Simulation summary

rock-salt lead monotelluride (#225) | HSE06+SOC | electron band mass: 0.05 m_e; vs expt.: electron mass 0.21 m_e (halite, density-of-states)